Simulation summary

wurtzite gallium nitride, molybdenum at an interstitial site ($\mathrm{Mo_{i}}$), charge +3, spin 3/2, about Cs symmetry, nucleus: Ga with 4 N at 1.91 to 2.02 Å, 2.81 Å from the atom with the most spin | HSE (remark: the sign means little, as η is near 1) | ⁶⁹Ga quadrupole coupling constant: 27.1 MHz | electric field gradient asymmetry parameter: 0.92